Calculated properties

1. Al3Ag(001) surface (P4/nmm), 15.8 Å thick film: HLE17 work function 5.26 eV
2. AuYMg2(110) surface (Cmcm), 12.1 Å thick film: r2SCAN+SOC work function 3.77 eV
3. TaHfSi(100) surface (P4/nmm), 11.3 Å thick film: PBEsol work function 4.24 eV
4. Ni2Ir5Fe2, thin (001)-oriented layer, thickness ≈ 11 Å, indices referred to the ordered cell, Mn substituted for the outermost Fe: r2SCAN work function 4.99 eV
5. Mg3Gd (Fm-3m), (110) surface, 5.1 Å film: r2SCAN (remark: not the ground state) work function 3.65 eV
6. In6GaBi2, (001) film, about 8 Å thick (on the ordered crystal's own axes), with Hg for the outermost In: OFR2 work function 4.23 eV
7. AgPt5(110) surface (P4/mmm), 9.8 Å thick film: MS-PBEl work function 5.37 eV
8. Mo3W2Nb(100) surface (Cmmm), 9.0 Å thick film: r2SCAN work function 4.65 eV
9. FeMn2As(110) surface (F-43m), 4.0 Å thick film: PBEsol work function 4.13 eV
10. IrGe2(110) surface (Fm-3m), 8.4 Å thick film: HSE06 work function 4.77 eV
11. NbTi(110) surface (P4/mmm), 12.1 Å thick film: r2SCAN+SOC work function 4.66 eV
12. Al2InZr(100) surface (I-4m2), 8.0 Å thick film: PBEsol work function 4.24 eV